First-principles data

When a (001)-oriented Cu₂HgSiSe₄ surface (space group I4̄2m) (terminated by half a plane of Cu over 2 Se, from the bulk band edges) is calculated with HSE06, the electron affinity is 4.32 eV.
When the (01-12) surface of V2Fe3Ge2 (space group R3m) (ending in half a plane of Fe over 2 Ge, from the bulk band edges) is calculated with r2SCAN, the electron affinity is 4.48 eV.
When the (01-2) surface of Pd(AsF6)2 (space group P-1) (ending in half a plane of F over half a plane of F, half a plane of PdAs2, half a plane of F, half a plane of F and 2 F, from the bulk band edges) is calculated with HSE06, the electron affinity is 6.80 eV.
When a (001) slab of nickel sulphate (NiSO₄) (space group Cmcm) (terminated by half a plane of Ni over O, from the bulk band edges) is calculated with r2SCAN+U, the electron affinity is 2.95 eV.